DFT results

When (Al, Ta) co-doped rutile TiO2 with 1 Al and 1 Ta on Ti sites in 8 formula units (lowest arrangement found, (101) film clamped to the lattice of RuO2, space group P1, the ideal rutile cell's axes) is calculated with r2SCAN+rVV10 (remark: not checked against measurements; for one orientation of the dopants; undoped rutile TiO2 comes out much too soft; includes local shifts around the defects), the average a-axis polar displacement of titanium atoms is 0.019 Å, the site-averaged Ti polar displacement δb is 0.018 Å, the mean polar off-centring of titanium along the c axis is 0.033 Å and the ionic polarization calculated from formal charges is 6.9 μC/cm².
We ran r2SCAN+rVV10 on perovskite SrTiO3 with 1 Ga for Ti and 1 Ta for Ti in 8 formula units (lowest arrangement found, stress-free, space group R3, pseudocubic axes a ≤ b ≤ c) (remark: not checked against measurements; functionals disagree on whether it's polar; omits the quantum motion that keeps real SrTiO3 non-polar; includes local shifts around the defects) and found that its average a-axis polar displacement of titanium atoms is 0.028 Å, its site-averaged Ti polar displacement δb is 0.028 Å and its mean polar off-centring of titanium along the c axis is 0.028 Å.